Relaxed structures from a DFT study of these cases:
- tricarbonyl(2,3-dimethylbutadiene)ruthenium adsorbed on hydroxylated hexagonal La2O3(0001), with 10.0 OH per nm²
- the reaction Ru(dmbd)(CO)3 → RuC9H10O3* (in which the surface's O-H bond parts; Ru(dmbd)(CO)3 = tricarbonyl(2,3-dimethylbutadiene)ruthenium) on hydroxylated hexagonal La2O3(0001), with 10.0 OH per nm²
- the reaction Ru(dmbd)(CO)3 → Ru(dmbd)(CO)2* + CO (Ru(dmbd)(CO)3 = tricarbonyl(2,3-dimethylbutadiene)ruthenium) on hydroxylated hexagonal La2O3(0001), with 10.0 OH per nm²
- the reaction O-H* + Ru(dmbd)(CO)3 → O-Ru(CO)3(dmbd·H)* (Ru(dmbd)(CO)3 = tricarbonyl(2,3-dimethylbutadiene)ruthenium) on hydroxylated hexagonal La2O3(0001), with 10.0 OH per nm²

They can include metastable forms and reference structures, such as a clean host or a free molecule. Learned potentials proposed many of the starting structures, and made any amorphous part.

A slab (C9H22La36O63Ru), relaxed in r2SCAN+rVV10 with the first 45 atoms held:
131
Lattice="11.7859 0 0 -5.893 10.2069 0 0 0 35" pbc="T T F"
O 1.963 1.134 6
O 5.892 1.134 6
O 9.82 1.134 6
O -0.001 4.536 6
O 3.927 4.536 6
O 7.856 4.536 6
O -1.966 7.938 6
O 1.963 7.938 6
O 5.892 7.938 6
La -0.001 2.267 6.603
La 3.928 2.267 6.603
La 7.856 2.267 6.603
La -1.965 5.67 6.603
La 1.963 5.67 6.603
La 5.892 5.67 6.603
La -3.93 9.072 6.603
La -0.001 9.072 6.603
La 3.928 9.072 6.603
O 3.926 0 8.106
O 7.855 0 8.106
O 11.784 0 8.106
O 1.962 3.402 8.106
O 5.891 3.402 8.106
O 9.82 3.402 8.106
O -0.002 6.805 8.106
O 3.926 6.805 8.106
O 7.855 6.805 8.106
La 1.96 1.131 9.585
La 5.888 1.131 9.585
La 9.817 1.131 9.585
La -0.005 4.533 9.585
La 3.924 4.533 9.585
La 7.853 4.533 9.585
La -1.969 7.936 9.585
La 1.96 7.936 9.585
La 5.888 7.936 9.585
O -0.004 2.265 10.241
O 3.924 2.265 10.241
O 7.853 2.265 10.241
O -1.968 5.668 10.241
O 1.96 5.668 10.241
O 5.889 5.668 10.241
O -3.933 9.07 10.241
O -0.004 9.07 10.241
O 3.924 9.07 10.241
O 5.882 1.034 12.031
O 1.902 1.169 12.049
O 5.875 7.958 11.956
O 9.88 1.193 12.054
O 3.967 4.571 12.085
O 7.778 4.566 12.079
O -1.918 7.874 12.122
O 1.937 7.895 12.133
O 0.02 4.557 12.301
La 3.914 2.227 12.682
La 7.848 2.224 12.699
La 5.887 5.796 12.699
La -0.005 9.048 12.656
La -3.966 9.083 12.738
La 3.98 9.127 12.744
La 0 2.231 12.812
La -2.063 5.62 12.757
La 2.069 5.639 12.809
O 5.86 2.772 14.244
O 6.021 9.882 14.202
O -4.039 7.15 14.278
O 3.981 7.398 14.343
O 3.699 0.137 14.418
O 2.602 3.157 14.409
O 9.129 3.25 14.382
O 8.077 0.332 14.505
H 5.835 3.702 14.597
O 0.07 8.629 15.016
O 5.778 5.23 15.076
O -1.667 5.835 15.102
O 1.826 5.737 15.221
O -0.087 2.366 15.329
La 5.852 0.743 15.648
La 5.878 7.854 15.708
La 1.955 1.307 15.751
La 7.967 4.734 15.806
La 9.649 1.485 15.916
La -2.034 7.968 15.877
La 3.795 4.482 16.045
La 2.131 7.912 15.951
La -0.002 4.628 16.195
O 4.139 9.395 16.721
O 4.163 2.119 16.794
O -4.208 9.413 16.867
O 7.366 2.268 16.984
O -3.858 6.739 17.204
O -2.012 3.712 17.308
O 3.974 6.596 17.26
O 0.038 6.829 17.288
O 1.804 3.461 17.409
O -1.179 9.561 17.534
H 4.299 2.123 17.748
O 6.304 4.033 17.746
H -4.071 8.908 17.676
H 4.141 9.381 17.685
O 1.272 9.537 17.766
H 0.236 9.454 17.867
C 6.893 2.949 18.028
H 7.863 6.466 18.123
H 9.468 3.569 18.211
H 4.074 6.654 18.214
H -0.021 7.184 18.179
H -1.677 9.971 18.244
H 1.944 3.279 18.342
H 7.422 0.038 18.378
O 9.752 1.047 18.946
C 8.783 1.52 19.411
H 6.719 5.798 19.456
H 8.434 5.683 19.942
Ru 7.202 2.297 19.996
C 5.923 0.925 20.143
H 5.09 4.266 20.08
C 7.4 5.625 20.291
O 5.111 0.135 20.385
C 5.743 3.761 20.785
C 7.065 4.304 20.911
H -1.95 4.445 20.91
H 7.252 6.429 21.019
H 5.241 3.335 21.646
C 8.01 3.531 21.657
C 9.447 3.944 21.797
H -1.715 3.074 21.999
C 7.545 2.311 22.226
H -2.229 4.631 22.643
H 8.287 1.653 22.66
H 6.568 2.257 22.689

A slab (C9H22La36O63Ru), relaxed in r2SCAN+rVV10 with the first 45 atoms held:
131
Lattice="11.7859 0 0 -5.893 10.2069 0 0 0 35" pbc="T T F"
O 1.963 1.134 6
O 5.892 1.134 6
O 9.82 1.134 6
O -0.001 4.536 6
O 3.927 4.536 6
O 7.856 4.536 6
O -1.966 7.938 6
O 1.963 7.938 6
O 5.892 7.938 6
La -0.001 2.267 6.603
La 3.928 2.267 6.603
La 7.856 2.267 6.603
La -1.965 5.67 6.603
La 1.963 5.67 6.603
La 5.892 5.67 6.603
La -3.93 9.072 6.603
La -0.001 9.072 6.603
La 3.928 9.072 6.603
O 3.926 0 8.106
O 7.855 0 8.106
O 11.784 0 8.106
O 1.962 3.402 8.106
O 5.891 3.402 8.106
O 9.82 3.402 8.106
O -0.002 6.805 8.106
O 3.926 6.805 8.106
O 7.855 6.805 8.106
La 1.96 1.131 9.585
La 5.888 1.131 9.585
La 9.817 1.131 9.585
La -0.005 4.533 9.585
La 3.924 4.533 9.585
La 7.853 4.533 9.585
La -1.969 7.936 9.585
La 1.96 7.936 9.585
La 5.888 7.936 9.585
O -0.004 2.265 10.241
O 3.924 2.265 10.241
O 7.853 2.265 10.241
O -1.968 5.668 10.241
O 1.96 5.668 10.241
O 5.889 5.668 10.241
O -3.933 9.07 10.241
O -0.004 9.07 10.241
O 3.924 9.07 10.241
O 5.876 1.046 12.015
O 1.89 1.16 12.042
O 9.891 1.176 12.043
O 5.882 7.936 11.961
O 3.972 4.571 12.105
O 7.778 4.569 12.079
O -1.909 7.879 12.109
O 1.945 7.908 12.134
O -0.002 4.564 12.256
La 3.903 2.219 12.676
La 7.852 2.217 12.684
La -2.068 5.638 12.745
La 5.889 5.784 12.735
La -3.953 9.066 12.741
La -0.001 9.071 12.666
La 3.99 9.112 12.748
La -0.004 2.256 12.792
La 2.042 5.642 12.755
O 5.848 2.781 14.202
O 2.457 3.198 14.312
O 9.184 3.263 14.33
O -4.047 7.105 14.274
O 4.053 7.31 14.332
O 6.079 9.854 14.26
O 3.627 0.116 14.402
O 8.148 0.246 14.408
H 5.868 3.648 14.682
O 0.046 8.671 15.006
O 1.747 5.817 15.146
O -1.65 5.866 15.117
O 5.828 5.189 15.246
O -0.116 2.35 15.332
La 1.901 1.26 15.658
La 5.913 7.819 15.747
La 5.888 0.781 15.766
La 8.068 4.735 15.776
La 9.608 1.429 15.884
La 3.676 4.573 15.875
La 2.117 8.009 15.904
La -1.98 8.006 15.955
La 0.006 4.616 16.138
O 4.103 2.214 16.655
O 7.387 2.527 16.71
O 4.386 9.47 16.797
O -4.052 9.406 16.942
O 3.891 6.64 17.225
O 7.892 6.61 17.293
O 0.042 6.874 17.284
O -1.889 3.609 17.363
O 1.866 3.572 17.438
O 1.667 9.933 17.405
H 3.913 2.259 17.596
H 7.468 2.33 17.65
H 3.953 9.349 17.65
O -1.134 9.684 17.581
H -4.237 9.139 17.847
H -1.963 10.065 17.887
H 0.939 9.765 18.02
H 5.811 4.68 18.192
H 3.949 6.686 18.183
H -3.853 6.851 18.222
H -0.022 7.272 18.157
H 9.563 3.649 18.263
H 1.744 3.537 18.39
H 4.131 4.299 18.803
H 7.696 4.776 18.84
C 5.202 4.261 18.988
H 4.961 1.152 19.408
C 5.665 3.135 19.754
C 7.76 4.367 19.842
O 6.169 7.891 19.899
H 3.714 2.279 19.966
C 4.759 1.989 20.089
C 7.016 3.191 20.204
H 8.731 4.49 20.312
C 6.067 6.832 20.333
H 7.993 1.311 20.368
Ru 5.948 5.019 20.906
C 7.632 2.104 21.032
H 4.892 1.624 21.107
H 8.487 2.484 21.591
H 6.931 1.653 21.732
C 4.203 5.024 21.69
O 3.139 5.006 22.114
C 6.832 5.137 22.603
O 7.392 5.194 23.6

A slab (C9H22La36O63Ru), relaxed in r2SCAN+rVV10 with the first 45 atoms held:
131
Lattice="11.7859 0 0 -5.893 10.2069 0 0 0 35" pbc="T T F"
O 1.963 1.134 6
O 5.892 1.134 6
O 9.82 1.134 6
O -0.001 4.536 6
O 3.927 4.536 6
O 7.856 4.536 6
O -1.966 7.938 6
O 1.963 7.938 6
O 5.892 7.938 6
La -0.001 2.267 6.603
La 3.928 2.267 6.603
La 7.856 2.267 6.603
La -1.965 5.67 6.603
La 1.963 5.67 6.603
La 5.892 5.67 6.603
La -3.93 9.072 6.603
La -0.001 9.072 6.603
La 3.928 9.072 6.603
O 3.926 0 8.106
O 7.855 0 8.106
O 11.784 0 8.106
O 1.962 3.402 8.106
O 5.891 3.402 8.106
O 9.82 3.402 8.106
O -0.002 6.805 8.106
O 3.926 6.805 8.106
O 7.855 6.805 8.106
La 1.96 1.131 9.585
La 5.888 1.131 9.585
La 9.817 1.131 9.585
La -0.005 4.533 9.585
La 3.924 4.533 9.585
La 7.853 4.533 9.585
La -1.969 7.936 9.585
La 1.96 7.936 9.585
La 5.888 7.936 9.585
O -0.004 2.265 10.241
O 3.924 2.265 10.241
O 7.853 2.265 10.241
O -1.968 5.668 10.241
O 1.96 5.668 10.241
O 5.889 5.668 10.241
O -3.933 9.07 10.241
O -0.004 9.07 10.241
O 3.924 9.07 10.241
O 5.878 1.048 12.01
O 1.893 1.158 12.041
O 9.888 1.185 12.047
O 5.886 7.936 11.962
O 3.975 4.569 12.105
O 7.776 4.575 12.078
O -1.917 7.873 12.122
O 1.942 7.903 12.135
O -0.002 4.564 12.258
La 3.908 2.214 12.679
La 7.845 2.223 12.684
La 5.885 5.785 12.741
La -3.959 9.071 12.742
La -0.003 9.071 12.658
La 3.987 9.115 12.741
La 0.001 2.252 12.789
La -2.07 5.626 12.759
La 2.047 5.64 12.758
O 5.848 2.77 14.221
O 6.04 9.872 14.248
O 2.496 3.177 14.332
O 9.151 3.269 14.349
O -4.047 7.135 14.311
O 4.053 7.301 14.308
O 3.632 0.116 14.399
O 8.137 0.248 14.395
H 5.873 3.647 14.683
O 0.041 8.658 14.989
O -1.671 5.844 15.138
O 1.755 5.788 15.15
O -0.107 2.372 15.314
O 5.833 5.181 15.252
La 1.909 1.265 15.675
La 5.891 7.833 15.744
La 5.896 0.763 15.759
La 9.628 1.431 15.847
La 8.055 4.722 15.841
La 3.684 4.55 15.895
La -2.002 8.009 15.914
La 2.111 7.994 15.878
La 0.002 4.631 16.177
O 4.117 2.197 16.69
O 7.371 2.499 16.773
O 4.353 9.468 16.792
O -4.08 9.396 16.896
O 3.892 6.64 17.199
O 7.919 6.672 17.341
O 0.101 6.875 17.288
O 1.827 3.524 17.421
O -1.916 3.618 17.364
O 1.687 9.911 17.395
H 3.987 2.201 17.643
H 3.825 9.419 17.599
O -1.112 9.627 17.561
H 7.582 2.191 17.662
H -4.077 8.876 17.705
H 0.957 9.751 18.01
H -1.852 10.068 17.989
H 3.879 6.803 18.144
H -0.033 7.385 18.093
H 9.684 3.534 18.302
H 5.866 3.77 18.266
H 8.01 6.523 18.286
H 1.914 3.345 18.359
H 5.687 1.893 18.852
H 5.709 5.48 18.869
C 5.516 4.43 19.057
H 2.582 5.291 19.362
C 5.243 1.86 19.839
C 4.317 4.116 19.791
C 4.17 2.752 20.193
C 3.328 5.185 20.157
H 5.208 0.863 20.264
H 2.2 1.936 20.313
O 8.978 2.891 20.283
H 3.834 6.146 20.264
C 7.899 3.15 20.579
C 3.002 2.253 20.991
Ru 6.082 3.535 20.997
H 2.806 4.979 21.09
H 3.286 1.377 21.575
H 2.589 3 21.666
C 6.305 5.245 21.823
O 6.422 6.294 22.271
C 5.962 2.613 22.67
O 5.864 2.038 23.656

A slab (C9H22La36O63Ru), relaxed in r2SCAN+rVV10 with the first 45 atoms held:
131
Lattice="11.7859 0 0 -5.893 10.2069 0 0 0 35" pbc="T T F"
O 1.963 1.134 6
O 5.892 1.134 6
O 9.82 1.134 6
O -0.001 4.536 6
O 3.927 4.536 6
O 7.856 4.536 6
O -1.966 7.938 6
O 1.963 7.938 6
O 5.892 7.938 6
La -0.001 2.267 6.603
La 3.928 2.267 6.603
La 7.856 2.267 6.603
La -1.965 5.67 6.603
La 1.963 5.67 6.603
La 5.892 5.67 6.603
La -3.93 9.072 6.603
La -0.001 9.072 6.603
La 3.928 9.072 6.603
O 3.926 0 8.106
O 7.855 0 8.106
O 11.784 0 8.106
O 1.962 3.402 8.106
O 5.891 3.402 8.106
O 9.82 3.402 8.106
O -0.002 6.805 8.106
O 3.926 6.805 8.106
O 7.855 6.805 8.106
La 1.96 1.131 9.585
La 5.888 1.131 9.585
La 9.817 1.131 9.585
La -0.005 4.533 9.585
La 3.924 4.533 9.585
La 7.853 4.533 9.585
La -1.969 7.936 9.585
La 1.96 7.936 9.585
La 5.888 7.936 9.585
O -0.004 2.265 10.241
O 3.924 2.265 10.241
O 7.853 2.265 10.241
O -1.968 5.668 10.241
O 1.96 5.668 10.241
O 5.889 5.668 10.241
O -3.933 9.07 10.241
O -0.004 9.07 10.241
O 3.924 9.07 10.241
O 5.883 1.046 12.012
O 1.892 1.164 12.041
O 9.888 1.177 12.041
O 5.886 7.933 11.962
O 3.976 4.57 12.102
O 7.785 4.574 12.085
O -1.921 7.882 12.123
O 1.938 7.902 12.132
O -0.004 4.562 12.251
La 3.911 2.214 12.674
La 7.856 2.22 12.685
La 5.886 5.781 12.733
La -3.971 9.083 12.747
La -0.002 9.069 12.657
La -0.005 2.247 12.798
La -2.062 5.633 12.753
La 2.042 5.641 12.752
La 3.988 9.111 12.75
O 5.862 2.782 14.202
O 5.991 9.882 14.223
O 2.498 3.193 14.318
O 9.187 3.248 14.345
O -4.042 7.163 14.312
O 4.043 7.259 14.312
O 3.631 0.148 14.414
O 8.143 0.246 14.409
H 5.882 3.65 14.677
O 0.034 8.668 14.992
O 1.724 5.806 15.144
O -1.673 5.852 15.13
O 5.855 5.194 15.24
O -0.084 2.383 15.338
La 5.907 0.772 15.748
La 1.942 1.323 15.708
La 5.893 7.814 15.742
La 3.686 4.594 15.848
La 8.065 4.708 15.825
La 9.659 1.419 15.856
La -2.021 8.019 15.905
La 2.098 7.999 15.893
La -0.006 4.647 16.192
O 4.168 2.256 16.693
O 7.42 2.477 16.737
O 4.275 9.396 16.749
O -4.127 9.399 16.838
O 3.892 6.584 17.25
O 7.924 6.658 17.31
O 0.046 6.902 17.295
O 1.847 3.557 17.398
O -1.922 3.658 17.389
O 1.632 9.888 17.428
H 7.511 2.17 17.646
H 3.813 9.374 17.596
O -1.176 9.674 17.579
H 4.177 2.3 17.653
H -4.105 9.02 17.721
H 3.982 0.004 17.888
H 0.874 9.742 18.012
H -0.044 7.377 18.126
H 3.868 6.713 18.201
H 2.04 3.476 18.335
H 9.626 3.547 18.312
H -3.763 6.558 18.26
O -0.249 1.206 18.577
H -2.641 8.757 19.298
C 0.541 0.982 19.374
O 4.253 2.166 19.837
H -4.309 8.235 19.852
C -3.419 8.822 20.053
C 3.328 1.567 20.162
Ru 1.801 0.604 20.776
H -0.921 9.163 20.82
H 6.093 8.612 21.193
C -2.968 9 21.402
C -1.503 8.947 21.717
C 1.306 2.03 21.938
C -5.323 9.36 21.885
H -1.239 7.937 22.044
C -3.971 9.288 22.374
H -1.209 9.641 22.503
H 5.716 9.717 22.586
O 0.991 2.855 22.671
C -3.655 9.543 23.817
H -2.697 10.04 23.961
H -4.433 10.153 24.277
H -3.623 8.592 24.356

A slab (C9H22La36O63Ru), relaxed in r2SCAN+rVV10 with the first 45 atoms held:
131
Lattice="11.7859 0 0 -5.893 10.2069 0 0 0 35" pbc="T T F"
O 1.963 1.134 6
O 5.892 1.134 6
O 9.82 1.134 6
O -0.001 4.536 6
O 3.927 4.536 6
O 7.856 4.536 6
O -1.966 7.938 6
O 1.963 7.938 6
O 5.892 7.938 6
La -0.001 2.267 6.603
La 3.928 2.267 6.603
La 7.856 2.267 6.603
La -1.965 5.67 6.603
La 1.963 5.67 6.603
La 5.892 5.67 6.603
La -3.93 9.072 6.603
La -0.001 9.072 6.603
La 3.928 9.072 6.603
O 3.926 0 8.106
O 7.855 0 8.106
O 11.784 0 8.106
O 1.962 3.402 8.106
O 5.891 3.402 8.106
O 9.82 3.402 8.106
O -0.002 6.805 8.106
O 3.926 6.805 8.106
O 7.855 6.805 8.106
La 1.96 1.131 9.585
La 5.888 1.131 9.585
La 9.817 1.131 9.585
La -0.005 4.533 9.585
La 3.924 4.533 9.585
La 7.853 4.533 9.585
La -1.969 7.936 9.585
La 1.96 7.936 9.585
La 5.888 7.936 9.585
O -0.004 2.265 10.241
O 3.924 2.265 10.241
O 7.853 2.265 10.241
O -1.968 5.668 10.241
O 1.96 5.668 10.241
O 5.889 5.668 10.241
O -3.933 9.07 10.241
O -0.004 9.07 10.241
O 3.924 9.07 10.241
O 5.885 1.036 12.022
O 9.887 1.174 12.049
O 5.879 7.941 11.963
O 1.896 1.152 12.057
O 3.969 4.578 12.08
O 7.786 4.582 12.081
O -1.929 7.897 12.119
O 1.925 7.892 12.129
O 0.016 4.566 12.266
La 3.915 2.226 12.669
La 7.858 2.231 12.675
La -2.052 5.641 12.741
La 5.885 5.781 12.723
La -0.004 9.06 12.67
La 0 2.248 12.785
La 2.062 5.641 12.793
La -3.981 9.071 12.755
La 3.971 9.101 12.75
O 5.868 2.815 14.176
O 5.933 9.844 14.243
O 9.205 3.254 14.325
O -4.055 7.149 14.289
O 3.979 7.32 14.347
O 3.725 0.184 14.428
O 8.077 0.31 14.427
O 2.582 3.202 14.356
H 5.862 3.696 14.636
O 0.078 8.658 15.044
O -1.649 5.875 15.09
O 5.818 5.221 15.173
O 1.759 5.762 15.212
O -0.017 2.351 15.284
La 5.877 0.803 15.645
La 5.874 7.827 15.742
La 2.006 1.336 15.759
La 9.725 1.38 15.78
La 8.051 4.761 15.755
La 3.733 4.536 15.961
La 2.086 7.892 15.99
La -1.991 7.995 15.976
La -0.036 4.581 16.173
O 4.149 2.19 16.751
O 4.149 9.379 16.799
O 6.933 2.895 16.921
O -4.146 9.407 16.856
O 9.759 3.504 17.23
O 7.91 6.679 17.24
O 3.928 6.592 17.252
O -0.124 6.752 17.3
O 1.791 3.493 17.387
O -0.972 9.653 17.494
O 7.855 1.053 17.592
H 4.451 2.282 17.666
H 4.038 9.25 17.747
H -4.086 9.112 17.769
C 7.234 2.138 17.928
H 9.42 3.418 18.13
H 3.981 6.603 18.213
H 7.917 6.652 18.201
H 0.021 7.006 18.216
H 0.454 9.044 18.156
H -1.452 10.094 18.201
H 2.032 3.285 18.293
O 1.412 8.826 18.34
H 1.784 9.729 18.42
H 5.948 5.002 18.594
H 4.352 4.261 19.066
H 7.883 4.993 19.112
C 5.413 4.366 19.298
Ru 6.662 2.637 19.847
C 5.194 1.489 20.015
C 8.024 4.362 19.983
O 4.233 0.839 20.1
H 9.065 4.25 20.273
C 7.873 1.415 20.613
C 5.705 4.441 20.715
O 8.642 0.674 21.049
C 7.077 4.434 21.076
H 3.698 4.013 21.322
C 4.595 4.488 21.723
H 4.338 5.529 21.949
C 7.553 4.474 22.498
H 8.535 4.009 22.581
H 4.848 3.995 22.659
H 7.654 5.513 22.83
H 6.878 3.968 23.186

A slab (C9H22La36O63Ru), relaxed in r2SCAN+rVV10 with the first 45 atoms held:
131
Lattice="11.7859 0 0 -5.893 10.2069 0 0 0 35" pbc="T T F"
O 1.963 1.134 6
O 5.892 1.134 6
O 9.82 1.134 6
O -0.001 4.536 6
O 3.927 4.536 6
O 7.856 4.536 6
O -1.966 7.938 6
O 1.963 7.938 6
O 5.892 7.938 6
La -0.001 2.267 6.603
La 3.928 2.267 6.603
La 7.856 2.267 6.603
La -1.965 5.67 6.603
La 1.963 5.67 6.603
La 5.892 5.67 6.603
La -3.93 9.072 6.603
La -0.001 9.072 6.603
La 3.928 9.072 6.603
O 3.926 0 8.106
O 7.855 0 8.106
O 11.784 0 8.106
O 1.962 3.402 8.106
O 5.891 3.402 8.106
O 9.82 3.402 8.106
O -0.002 6.805 8.106
O 3.926 6.805 8.106
O 7.855 6.805 8.106
La 1.96 1.131 9.585
La 5.888 1.131 9.585
La 9.817 1.131 9.585
La -0.005 4.533 9.585
La 3.924 4.533 9.585
La 7.853 4.533 9.585
La -1.969 7.936 9.585
La 1.96 7.936 9.585
La 5.888 7.936 9.585
O -0.004 2.265 10.241
O 3.924 2.265 10.241
O 7.853 2.265 10.241
O -1.968 5.668 10.241
O 1.96 5.668 10.241
O 5.889 5.668 10.241
O -3.933 9.07 10.241
O -0.004 9.07 10.241
O 3.924 9.07 10.241
O 5.889 1.04 12.016
O 1.893 1.174 12.041
O 9.886 1.17 12.044
O 5.891 7.934 11.965
O 3.993 4.574 12.091
O 7.795 4.578 12.089
O -1.941 7.89 12.132
O 1.925 7.885 12.122
O -0.016 4.57 12.249
La 3.922 2.22 12.673
La 7.858 2.221 12.671
La 2.045 5.63 12.745
La 5.893 5.786 12.742
La -0.003 9.059 12.655
La 3.973 9.091 12.745
La 0 2.255 12.782
La -2.067 5.637 12.778
La -3.985 9.1 12.755
O 5.902 2.787 14.196
O 5.845 9.895 14.241
O 2.552 3.238 14.311
O 9.216 3.224 14.328
O 4.045 7.184 14.313
O -4.056 7.263 14.327
O 3.625 0.21 14.415
O 8.142 0.155 14.38
H 5.893 3.655 14.676
O -0.025 8.65 14.994
O 1.667 5.836 15.12
O -1.755 5.808 15.184
O 0.013 2.405 15.306
O 5.911 5.182 15.263
La 5.895 0.76 15.713
La 9.789 1.334 15.715
La 2.042 1.399 15.771
La 3.693 4.681 15.81
La 5.883 7.821 15.763
La 8.073 4.577 15.91
La -2.077 8 15.939
La 2.055 8.009 15.889
La -0.016 4.65 16.205
O 4.267 2.359 16.659
O 7.563 2.283 16.755
O -4.176 9.418 16.83
O 4.258 9.41 16.838
O 3.858 6.607 17.277
O 7.881 6.615 17.28
O 0.036 6.896 17.3
O -1.835 3.529 17.399
O 1.899 3.605 17.358
H 7.67 1.653 17.488
O -1.224 9.715 17.52
O 1.547 9.836 17.475
H 4.223 2.427 17.618
H 3.741 9.386 17.653
H -4.152 9.215 17.77
H 0.74 9.639 17.976
H -1.876 10.169 18.057
H 6.079 3.348 18.216
H 9.553 3.293 18.241
H 7.884 6.657 18.239
H 3.724 6.813 18.206
H -0.03 7.319 18.161
H 2.109 3.616 18.295
H 5.41 5.041 18.386
C 5.785 4.15 18.886
H 6.451 1.718 19.299
O 2.727 1.215 19.505
C 3.435 2.042 19.879
H 6.311 6.503 20.012
C 6.534 4.377 20.092
H 7.967 5.947 20.294
C 6.393 1.958 20.353
C 6.914 5.76 20.535
Ru 4.659 3.312 20.607
C 3.568 4.88 20.63
O 2.96 5.851 20.576
C 6.865 3.215 20.853
H 6.507 1.101 21.007
H 6.797 5.913 21.608
H 8.687 3.302 21.946
C 7.612 3.294 22.151
C 4.333 2.886 22.442
H 7.377 4.189 22.724
H 7.404 2.42 22.767
O 4.17 2.64 23.549

A slab (C9H22La36O63Ru), relaxed in r2SCAN+rVV10 with the first 45 atoms held:
131
Lattice="11.7859 0 0 -5.893 10.2069 0 0 0 35" pbc="T T F"
O 1.963 1.134 6
O 5.892 1.134 6
O 9.82 1.134 6
O -0.001 4.536 6
O 3.927 4.536 6
O 7.856 4.536 6
O -1.966 7.938 6
O 1.963 7.938 6
O 5.892 7.938 6
La -0.001 2.267 6.603
La 3.928 2.267 6.603
La 7.856 2.267 6.603
La -1.965 5.67 6.603
La 1.963 5.67 6.603
La 5.892 5.67 6.603
La -3.93 9.072 6.603
La -0.001 9.072 6.603
La 3.928 9.072 6.603
O 3.926 0 8.106
O 7.855 0 8.106
O 11.784 0 8.106
O 1.962 3.402 8.106
O 5.891 3.402 8.106
O 9.82 3.402 8.106
O -0.002 6.805 8.106
O 3.926 6.805 8.106
O 7.855 6.805 8.106
La 1.96 1.131 9.585
La 5.888 1.131 9.585
La 9.817 1.131 9.585
La -0.005 4.533 9.585
La 3.924 4.533 9.585
La 7.853 4.533 9.585
La -1.969 7.936 9.585
La 1.96 7.936 9.585
La 5.888 7.936 9.585
O -0.004 2.265 10.241
O 3.924 2.265 10.241
O 7.853 2.265 10.241
O -1.968 5.668 10.241
O 1.96 5.668 10.241
O 5.889 5.668 10.241
O -3.933 9.07 10.241
O -0.004 9.07 10.241
O 3.924 9.07 10.241
O 5.899 1.051 12.017
O 1.882 1.177 12.048
O 9.887 1.153 12.037
O 5.895 7.93 11.964
O 3.999 4.576 12.074
O 7.812 4.574 12.11
O -1.956 7.911 12.127
O 1.897 7.877 12.112
O -0.006 4.562 12.264
La 3.923 2.224 12.685
La 7.877 2.213 12.676
La 5.89 5.776 12.734
La -3.995 9.111 12.746
La -0.01 9.074 12.663
La 3.938 9.065 12.739
La -0.012 2.253 12.796
La -2.046 5.649 12.753
La 2.062 5.637 12.753
O 5.937 2.818 14.187
O 9.326 3.172 14.313
O 4.034 7.104 14.282
O -4.044 7.309 14.333
O 5.684 9.821 14.263
O 8.126 0.127 14.397
O 3.645 0.276 14.386
O 2.617 3.274 14.353
H 5.907 3.669 14.689
O -0.071 8.656 14.999
O -1.753 5.792 15.149
O 1.647 5.868 15.12
O 0.131 2.32 15.32
O 5.962 5.221 15.276
La 5.885 0.781 15.734
La 9.874 1.263 15.688
La 5.85 7.835 15.719
La 3.723 4.751 15.809
La 2.205 1.437 15.892
La 8.109 4.56 15.857
La -2.125 7.982 15.915
La 1.957 8.011 15.954
La 0.002 4.598 16.132
O 7.658 2.205 16.667
O 4.436 2.548 16.72
O -4.36 9.428 16.745
O 4.059 9.391 16.913
O 3.851 6.645 17.33
O -0.068 6.862 17.285
O -1.791 3.483 17.375
O 1.912 3.631 17.365
O -3.77 6.58 17.351
O -1.731 9.958 17.364
H 7.617 2.244 17.628
H -3.871 9.39 17.576
O 1.076 9.679 17.559
H 4.368 2.346 17.659
H 4.079 8.962 17.773
H -1.014 9.851 18.005
H 1.821 10.119 17.978
H 0.015 7.278 18.148
H 6.242 4.616 18.169
H -1.874 3.269 18.307
H 2.163 3.693 18.29
H 3.763 6.671 18.287
H 7.974 4.224 18.432
C 7.045 4.554 18.907
H 4.44 4.563 19.076
Ru 7.692 6.608 19.23
C -3.353 8.442 19.627
H 3.557 3.164 19.724
C 6.058 7.022 19.937
C 6.773 3.629 20.032
C 4.286 3.949 19.963
H 8.203 2.006 20.153
O -3.057 9.364 20.233
O 5 7.292 20.307
H 8.896 3.606 20.403
C 5.542 3.327 20.494
C 8.018 2.988 20.606
H 3.813 4.578 20.726
C 8.145 6.175 21.005
H 4.657 1.514 21.204
C 5.281 2.331 21.584
H 7.973 2.843 21.684
H 6.183 1.89 22
O -3.317 5.887 22.068
H 4.715 2.79 22.402
